Task: estimate the HSE06 hybrid DFT result for Cu_{Si} in zincblende Si0.5Ge0.5 (an ordered alloy, charge -2, spin 1/2, about Cs symmetry, nucleus: Si with 4 Ge at 2.41 Å, 2.41 Å from the atom with the most spin, mean of 2 alike) (remark: the isotropic part lacks core polarization).
Answer: isotropic hyperfine interaction with the ²⁹Si nucleus -14.4 MHz and anisotropic part b of the silicon-29 hyperfine interaction (where A∥ = a + 2b) -3.23 MHz

Task: estimate the rev-vdW-DF2 on r²SCAN+rVV10 geometries result for one Ga adatom on free-standing monolayer 1H-MoS2 with one Mo replaced by Nb (remark: not checked against measurements).
Answer: barrier to cross the sheet from its landing position 6.41 eV

Q: What does PBE0-D3(BJ) on r²SCAN+rVV10 geometries give for one Kr atom in amorphous SiO2 network averaging 1/6 OH group per Si atom (model stoichiometry Si36O75H6) (at the migration bottleneck of one glass model, inside a ring with 7 Si and 7 O members, centred 2.16 Å from the nearest atom before gas insertion, tightest contact 2.75 Å from guest Kr to host O) (remark: not checked against measurements; the glass is a bond-switching model)?
A: The permeation energy barrier ΔE_perm (top of the easiest pathway through the glass, with the free gas as zero) is 1.42 eV and the diffusion energy barrier ΔE_diff (top of the easiest pathway through the glass, with the lowest-energy site as zero) is 1.77 eV.

Task: estimate the r²SCAN+rVV10 result for tetrakis(dimethylamido)hafnium adsorbed on a full inhibitor layer of 2,2,6,6-tetramethyl-3,5-heptanedione (enol) (bound by Hthd → C11H19O2* + ½ H2; 1.9 per nm²) on bare Ru(0001) surface (supercell area of 1.57 nm²) (remark: not checked against measurements).
Answer: adsorption energy for molecular (undissociated) adsorption, negative if favorable -0.68 eV

Task: estimate the r²SCAN-D4//ωB97X-D3(BJ) result for gaseous Rh(O2CH)2 (name: bis(formato)rhodium) (remark: not checked against measurements).
Answer: ionization energy without geometry relaxation 8.96 eV, EA (vertical) 1.75 eV, EA (adiabatic) 1.81 eV and negative-ion vertical detachment energy 2.01 eV

Task: estimate the r2SCAN meta-GGA result for an In atom (bonded to 6 O at 2.12 to 2.36 Å) in amorphous mixed oxide of indium, gallium and zinc in the atomic proportions 1:3:2 (quenched, defect-free, sample ID 2) (remark: such values missed their lab check, which had only other elements; a learned potential made the glass).
Answer: ¹¹⁵In quadrupole coupling C_Q (eQV_zz/h) 164 MHz and quadrupole asymmetry parameter η 0.52

Task: estimate the DFT-LDA result for layered hexagonal (held flat) GaN with Sc on 25% of the cation sites, with the dopants filling adjacent basal planes in turn (stress-free, Ga36Sc12N48 cell).
Answer: cell length a 3.420 Å and cell parameter c 4.429 Å

Task: estimate the ωB97X-D3(BJ) result for gaseous SiBr3I⁻ (doublet, anion of: tribromoiodosilane).
Answer: most positive spin population of an individual bromine atom from Hirshfeld analysis 0.20 and net Hirshfeld spin population at the I site 0.32

Task: estimate the transition-state theory on ωB97M-V//r²SCAN+rVV10 result for (cyclopentadienyl)tris(dimethylamido)hafnium adsorbed on a full inhibitor layer of butyltrihydroxysilane (bound by Si(nBu)(OH)3 + NH2* → SiC4H11O3* + NH3; 3.4 per nm²) on a-Si3N4 surface bearing 4.3 NH2 groups and 4.3 NH groups per nm² (supercell area of 1.16 nm²) (remark: not checked against measurements; one patch of a glass that a learned potential made; the slab has a lower form; with estimated vibrations).
Answer: 150 °C rate constant for desorption as the intact molecule, as log10(k/s⁻¹) 9.7, 250 °C rate constant for desorption as the intact molecule, as log10(k/s⁻¹) 11.6 and 350 °C rate constant for desorption as the intact molecule, as log10(k/s⁻¹) 12.8

Task: estimate the DFT (PBEsol) result for a 6-atom Rh cluster on θ-TaN(0001) with a full layer of NH in the sites of the next N (remark: an idealized termination; the same calculation in r2SCAN+rVV10 missed its lab check; reactions weren't searched for, so a lower one may exist).
Answer: relative energy of the surface-bond-cleaving geometry versus the lowest-lying intact geometry -0.52 eV

Q: What does PBE0-D3(BJ)/SMD//B3LYP-D4 give for the aqueous cleavage of the Si-N bond of Si(OSi(OH)3)(OH)2-NHSiH3 (a cluster model of nitride with silica on it) by water (helped by H3PO4) (associative pathway, 3 additional explicit waters, etchant concentration 1 mol/L) (remark: this method missed its lab check)?
A: The reactant-complex free energy at 25 °C, referenced to the free reactants is 2.7 kJ mol⁻¹, the Gibbs free energy of the first transition state (Si-O bond formation) relative to the separated reactants at 25 °C is 35.5 kJ mol⁻¹, the Gibbs energy of the addition intermediate at 25 °C measured from the isolated reactants is 16.1 kJ mol⁻¹, the G_rel of transition state 2 (H transfer and Si–N bond rupture, 25 °C, zero at the isolated reactants) is 32.2 kJ mol⁻¹ and the Gibbs free energy change from the separated reactants to the product complex at 25 °C is -50.3 kJ mol⁻¹.

Q: What does DD-r²SCAN give for the N_{O}-F_{O} complex in m-hafnia (lowest-energy structure taken separately for each charge) (remark: not checked against measurements)?
A: The lowest eigenvalue of the elastic dipole tensor in charge state 0 (positive for lattice expansion) is 0.3 eV, the intermediate principal elastic dipole component, charge 0 (sign convention: positive = expansive) is 2.4 eV and the largest eigenvalue of the defect force-dipole tensor at charge 0 (positive when the defect expands the lattice) is 5.3 eV.

Q: What does PBE0-D3(BJ) give for the gas-phase reaction NbCl5(OH2) → NbCl5 + H2O (remark: not checked against measurements)?
A: The enthalpy of bond dissociation at 298 K is 59.0 kJ mol⁻¹ and the reaction entropy change at 298 K, 1 bar is 127 J/(mol K).

Task: estimate the PBE0-D3(BJ) on r²SCAN+rVV10 geometries result for the reaction Si-C + NH3 → Si-NH2 + H-C of one molecule with one Si-C bond in a-SiCN:H (21 at.% H, Si46N32C26H28) (attack on Si bonded to 2 N and 2 C, cleaving one typical 1.88 Å bond to C that carries 1 H and 3 Si, at 109°, 114° and 116° to that bond) (remark: barely checked against measurements; the glass is a bond-switching model; this glass's gap and easiest reactions may be those of defects; probably about 0.2 eV too low, to judge by coupled cluster on molecules).
Answer: reaction barrier measured from the free molecule and the empty glass 0.97 eV and activation barrier ΔE‡ referenced to the molecule's most stable precursor state at the bond 1.58 eV

Q: What does HSE06 ΔSCF on r²SCAN geometries give for an O atom (neighbours Zn at 1.95 Å (which has 4 O), Zn at 1.98 Å (4 O), In at 2.19 Å (6 O), Zn at 2.30 Å (4 O); 2.65 Å from the defect) at interstitial H (charge -1; as H on metal; nearest metals Zn at 1.6 Å, Zn at 1.8 Å, Zn at 1.8 Å, Zn at 2.5 Å and Zn at 3.3 Å) in amorphous In-Zn-O with In:Zn = 1:3 (remark: not checked against measurements; a learned potential made the glass; usually not the lowest form at this charge; without the cell's charged background, about 0.2 eV higher per unit of positive charge)?
A: The O 1s core-level binding energy shift relative to the O average in the defect-free film is -0.76 eV.

Task: estimate the ωB97M-V//ωB97X-D3(BJ) result for the gas-phase dissociative electron attachment e⁻ + SnMe2(NMe2) → SnMe(NMe2)⁻ + CH3 (remark: not checked against measurements).
Answer: thermochemical onset at 0 K 0.80 eV